DFT results

hybrid DFT (HSE06) run on alpha-quartz GeO2 (space group P3121), interstitial H next to interstitial H, in its lowest form at each charge (remark: the pair may not be bound; not checked against measurements) finished: Ω_rel for q = +2 with EF at the valence-band maximum = -3.4 Å³, trace of the relaxation volume tensor for q = +2, EF at the CBM = 14.5 Å³, rate of change of the formation energy with equibiaxial tensile strain in (001), charge +2, Fermi level at the top of the valence band = 43 meV/%, strain derivative of the defect formation energy for uniaxial stress along [100] (tensile strain positive), charge state +2, EF at the VBM, minimum over defect orientations = 4 meV/%, strain coefficient of the formation energy (tension positive) for uniaxial loading along [100] with free lateral relaxation, most positive over orientations, charge +2, Fermi level at EV = 40 meV/%
DD-r2SCAN run on InGaZnO4 (space group P2/m), Si on Ga's site next to Zn on Ga's site, with its cations ordered, in its lowest form at each charge (remark: not checked against measurements) finished: Ω_rel at q = 0 = 0.2 Å³, rate of change of formation energy with (001) in-plane biaxial tensile strain at charge 0 = 84 meV/%, strain derivative of the defect formation energy under uniaxial tension along [100], charge state 0 = 34 meV/%
DFT (r2SCAN) run on Al (space group #225), substitutional Mn (MnAl) finished: point-defect relaxation volume from a 216-site supercell calculation = -4.4 Å³, separation between the defect atom and its nearest Al neighbour = 2.78 Å, m_loc(Mn defect), sign relative to the total moment of the cell = 3.23 μ_B
DFT (r2SCAN) run on zinc-blende GaP (space group F-43m), Si on Ga's site next to a vacancy of Ga, in the lowest form on its migration path (remark: not checked against measurements) finished: Ω_rel for q = -2 with EF at the valence-band maximum = -16.4 Å³, trace of the relaxation volume tensor for q = -2, EF at the CBM = -10.3 Å³
DFT (r2SCAN) run on Al2 Cu1 (space group #140), Cu self-interstitial (Cuᵢ) finished: point-defect relaxation volume from a 192-site supercell calculation = 17.7 Å³, separation between the defect atom and its nearest Al neighbour = 2.26 Å, QTAIM charge of the Cu defect atom = -1.98 e
DFT (r2SCAN) run on Al1 Cu1 (space group #12), Mg on the Al site (MgAl), Al sublattice 4i, first neighbor Cu, first-neighbor distance 2.43 Å, cell choice β = 125° finished: point-defect relaxation volume from a 240-site supercell calculation = 3.9 Å³, separation between the defect atom and its nearest Cu neighbour = 2.50 Å, off-center displacement of the Mg defect atom = 0.07 Å, QTAIM charge of the Mg defect atom = 1.58 e
DFT (r2SCAN) run on Ge, substitutional O (OGe), most favourable atomic arrangement for each defect charge finished: Ω_rel for q = -1 with EF at the valence-band maximum = -10.7 Å³, trace of the relaxation volume tensor for q = -1, EF at the CBM = -18.1 Å³, min. slope of formation energy vs. (001) biaxial tensile strain across orientational variants of the defect, q = -1, EF = VBM = -3 meV/%, biaxial strain coefficient of the defect formation energy ((001) plane, tensile positive), highest value over all orientations, charge state -1, Fermi energy at the valence-band edge = 192 meV/%, strain derivative of the defect formation energy for uniaxial stress along [110] (tensile strain positive), charge state -1, EF at the VBM, minimum over defect orientations = -1 meV/%, strain coefficient of the formation energy (tension positive) for uniaxial loading along [110] with free lateral relaxation, most positive over orientations, charge -1, Fermi level at EV = 132 meV/%
DFT (PBEsol) run on fcc Ir (space group Fm-3m), Re on Ir's site (remark: this method missed its lab check) finished: relaxation volume = 0.3 Å³, dE_f/dε for biaxial strain in the (111) plane, tension positive = -11 meV/%, formation energy change per unit tensile strain under [100] uniaxial stress = -3 meV/%
DFT (r2SCAN) run on c-In₂O₃, pair made of a H interstitial and C on the O site (Hᵢ–C_O), most favourable atomic arrangement for each defect charge (remark: not checked against measurements) finished: Ω_rel for q = +1 with EF at the valence-band maximum = 9.0 Å³, trace of the relaxation volume tensor for q = +1, EF at the CBM = 14.5 Å³, min. slope of formation energy vs. (001) biaxial tensile strain across orientational variants of the defect, q = +1, EF = VBM = -191 meV/%, biaxial strain coefficient of the defect formation energy ((001) plane, tensile positive), highest value over all orientations, charge state +1, Fermi energy at the valence-band edge = 84 meV/%, strain derivative of the defect formation energy for uniaxial stress along [110] (tensile strain positive), charge state +1, EF at the VBM, minimum over defect orientations = -120 meV/%, strain coefficient of the formation energy (tension positive) for uniaxial loading along [110] with free lateral relaxation, most positive over orientations, charge +1, Fermi level at EV = 42 meV/%
DFT (r2SCAN) run on Si1 Ti1 (space group #62), off-center substitutional H at the Si site finished: point-defect relaxation volume from a 192-site supercell calculation = -3.6 Å³, separation between the defect atom and its nearest Ti neighbour = 1.86 Å, off-center displacement of the H defect atom = 1.09 Å, QTAIM charge of the H defect atom = -0.66 e
DFT (r2SCAN) run on Al1 N1, Mn on the Al site (MnAl), most favourable atomic arrangement for each defect charge (remark: not checked against measurements) finished: Ω_rel at q = 0 = 2.7 Å³, rate of change of formation energy with (001) in-plane biaxial tensile strain at charge 0 = -120 meV/%, strain derivative of the defect formation energy under uniaxial tension along [100], charge state 0 = -43 meV/%
DFT (r2SCAN) run on Si, Cd interstitial (Cdᵢ), most favourable atomic arrangement for each defect charge finished: Ω_rel for q = +2 with EF at the valence-band maximum = 19.6 Å³, trace of the relaxation volume tensor for q = +2, EF at the CBM = 14.0 Å³, rate of change of the formation energy with equibiaxial tensile strain in (001), charge +2, Fermi level at the top of the valence band = -150 meV/%, ∂E_form/∂ε for [110] uniaxial loading with free lateral relaxation, tensile strain positive, charge +2, Fermi energy at the VBM = -70 meV/%
DD-r2SCAN run on 4H-SiC, Ta on the Si site (TaSi), most favourable atomic arrangement for each defect charge (remark: not checked against measurements) finished: Ω_rel at q = 0 = 8.5 Å³, rate of change of formation energy with (001) in-plane biaxial tensile strain at charge 0 = -290 meV/%, dE_f/dε for uniaxial stress ∥ [100] (ε > 0 in tension, q = 0, min. over orientations) = -122 meV/%, strain sensitivity of the defect formation energy under [100] uniaxial tensile stress, signed maximum over orientations (q = 0) = -103 meV/%
DFT (PBEsol) run on C (space group #227), pair made of a vacancy and substitutional B (VC–BC), lowest-energy state along the hop path (remark: the pair may not be bound; the same calculation in r2SCAN missed its lab check) finished: Ω_rel for q = -2 with EF at the valence-band maximum = 0.7 Å³, trace of the relaxation volume tensor for q = -2, EF at the CBM = -0.9 Å³
hybrid DFT (HSE06) run on Ga1 N1, pair made of a N vacancy defect and O on the N site (VN–ON), lowest-energy state along the hop path (remark: the pair may not be bound; a rival form or path lies close; not checked against measurements) finished: Ω_rel for q = +2 with EF at the valence-band maximum = 0.2 Å³, trace of the relaxation volume tensor for q = +2, EF at the CBM = 12.4 Å³
DFT (r2SCAN) run on Rh (space group #225), I interstitial (Iᵢ), another low site, I takes a site of Rh and pushes that atom out, I next to 9 Rh, host Rh displaced off the lattice sites, 0.56 Å from the nearest ideal Rh site (remark: rough, from a coarse k-mesh) finished: relaxation volume = 36.0 Å³
DFT (r2SCAN) run on monoclinic HfO₂ (space group #14), As on the Hf site (AsHf), most favourable atomic arrangement for each defect charge (remark: not checked against measurements) finished: Ω_rel for q = +1 with EF at the valence-band maximum = -3.7 Å³, trace of the relaxation volume tensor for q = +1, EF at the CBM = -2.9 Å³, rate of change of the formation energy with equibiaxial tensile strain in (001), charge +1, Fermi level at the top of the valence band = 233 meV/%, ∂E_form/∂ε for [100] uniaxial loading with free lateral relaxation, tensile strain positive, charge +1, Fermi energy at the VBM = 65 meV/%
DFT (r2SCAN) run on MnP-type NiSi (space group #62), Pd on the Ni site (PdNi) (remark: not checked against measurements) finished: relaxation volume = 6.3 Å³, dE_f/dε for biaxial strain in the (001) plane, tension positive = -76 meV/%, formation energy change per unit tensile strain under [100] uniaxial stress = -31 meV/%
DFT (r2SCAN) run on Al1 Sc1 (space group #221), Cl interstitial (Clᵢ), lowest-energy site, Cl coordinated by 2 Al and 4 Sc (remark: rough, from a coarse k-mesh) finished: relaxation volume = 23.8 Å³
DFT (r2SCAN) run on CoSi (space group P213), off-center Cl on Co's site finished: point-defect relaxation volume from a 216-site supercell calculation = 11.9 Å³, separation between the defect atom and its nearest Co neighbour = 2.16 Å, off-center displacement of the Cl defect atom = 0.73 Å, QTAIM charge of the Cl defect atom = -1.00 e
DFT (r2SCAN) run on zinc blende BN, pair made of a B vacancy defect and C on the N site (VB–CN), most favourable atomic arrangement for each defect charge (remark: not checked against measurements) finished: Ω_rel at q = 0 = 2.5 Å³, rate of change of formation energy with (001) in-plane biaxial tensile strain at charge 0 = -96 meV/%, dE_f/dε for uniaxial stress ∥ [110] (ε > 0 in tension, q = 0, min. over orientations) = -79 meV/%, strain sensitivity of the defect formation energy under [110] uniaxial tensile stress, signed maximum over orientations (q = 0) = -18 meV/%
hybrid DFT (HSE06) run on α-Al₂O₃, pair made of F on the O site and F on the O site (FO–FO), most favourable atomic arrangement for each defect charge (remark: not checked against measurements) finished: Ω_rel for q = -2 with EF at the valence-band maximum = 14.9 Å³, trace of the relaxation volume tensor for q = -2, EF at the CBM = -1.5 Å³, rate of change of the formation energy with equibiaxial tensile strain in (001), charge -2, Fermi level at the top of the valence band = -615 meV/%, strain derivative of the defect formation energy for uniaxial stress along [100] (tensile strain positive), charge state -2, EF at the VBM, minimum over defect orientations = -289 meV/%, strain coefficient of the formation energy (tension positive) for uniaxial loading along [100] with free lateral relaxation, most positive over orientations, charge -2, Fermi level at EV = -120 meV/%
hybrid DFT (HSE06) run on beta-Ga₂O₃, Cl interstitial (Clᵢ), lowest-energy state along the hop path (remark: a rival form or path lies close; not checked against measurements) finished: Ω_rel for q = +1 with EF at the valence-band maximum = 19.8 Å³, trace of the relaxation volume tensor for q = +1, EF at the CBM = 27.3 Å³
DFT (r2SCAN) run on monoclinic ZrO₂ (space group #14), pair made of a H interstitial and F on the O site (Hᵢ–F_O), most favourable atomic arrangement for each defect charge (remark: the pair may not be bound; not checked against measurements) finished: Ω_rel for q = +2 with EF at the valence-band maximum = -0.7 Å³, trace of the relaxation volume tensor for q = +2, EF at the CBM = -0.5 Å³, rate of change of the formation energy with equibiaxial tensile strain in (001), charge +2, Fermi level at the top of the valence band = -26 meV/%, ∂E_form/∂ε for [100] uniaxial loading with free lateral relaxation, tensile strain positive, charge +2, Fermi energy at the VBM = 58 meV/%